Simulation summary

We ran PET-OMat-S (machine-learned potential) on tetragonal PtPd5Mg2B [I4mm] and found that its G_VRH is 55.61 GPa, its Young's modulus E in the Hill approximation is 147.7 GPa, its highest Gamma-point phonon wavenumber of the calculated cell is 608.5 cm⁻¹, its Mg2Pt6B–Mg2Pd6B mixing energy (Fm-3m endmembers as reference) is -10.47 meV/atom, its VRH Poisson's ratio is 0.328 and its polycrystalline P-wave velocity is 4.724 km s⁻¹.

We ran PET-OMat-S (machine-learned potential) on orthorhombic Zn4NiPtSc2 [Amm2] and found that its G_VRH is 24.73 GPa, its Young's modulus E in the Hill approximation is 68.52 GPa, its highest Gamma-point phonon wavenumber of the calculated cell is 226.3 cm⁻¹, its VRH Poisson's ratio is 0.385, its polycrystalline P-wave velocity is 4.175 km s⁻¹ and its aggregate shear-wave velocity V_S is 1.803 km s⁻¹.